Computed values

CeSe3Tl2 (C2/m) by r²SCAN+rVV10 => mean Bader atomic volume of thallium 30.8 Å3, mean Bader atomic volume of cerium 20.0 Å3, mean Bader atomic volume of selenium 33.4 Å3
Al8Ca3Cu3 (C2/m) by r2SCAN => mean Bader atomic volume of calcium 13.4 Å3, mean Bader atomic volume of copper 24.2 Å3, mean Bader atomic volume of aluminum 18.0 Å3
LaMg5Zn2 (Immm) by r2SCAN => mean Bader atomic volume of lanthanum 27.6 Å3, mean Bader atomic volume of magnesium 12.5 Å3, mean Bader atomic volume of zinc 46.1 Å3
Br4InNaSn (P2_1/m) by r²SCAN+rVV10 => mean Bader atomic volume of sodium 10.1 Å3, mean Bader atomic volume of indium 33.4 Å3, mean Bader atomic volume of tin 26.6 Å3, mean Bader atomic volume of bromine 39.4 Å3